First-principles data

Compound; Space group; Theory; Result
Al3GaW3Ge2; C2; hybrid DFT (HSE06); electronic density of states near the Fermi level (within about 0.4 eV) 0.253 states/eV per atom
Bi2Se2ICl; Pmn21; MACE-MPA-0 (machine-learned potential); E_form -0.62 eV atom⁻¹